{"formula": "monoclinic ordered Sc₀.₁₂₅Al₀.₈₇₅N", "sg": "Cm", "case": "Ba atom occupying an Al lattice site, an ordered alloy, on the 2a site with 4 N neighbours at a mean 1.91 Å", "xc": "HSE06", "Ba–N nearest-neighbour bond length for charge 0 [Å]": 2.41, "displacement of Ba from the lattice site in charge state 0 [Å]": 0.16, "Ba–N nearest-neighbour bond length for charge -1 [Å]": 2.43, "displacement of Ba from the lattice site in charge state -1 [Å]": 0.11}